First-principles data

Within r2SCAN+rVV10, As1 K1 Mo2 O12 V2 (No. 19) is found to have a maximum on-site magnetic moment of 1.41 μB, a magnetic polarization J of 0.00 T and an energy advantage of parallel spin alignment over the best alternative arrangement of -5 meV per magnetic atom.